DFT results

compound & system & method & remark & segregation energy from substitutional solution in bulk molybdenum (negative when the solute is bound) [eV] \\
\hline
Ag at the Σ13 (431)[-111] symmetric tilt grain boundary in bcc Mo & substituting on the most compressed Mo site, one solute atom per 1.01 nm² & r²SCAN & this method missed its lab check & -0.53 \\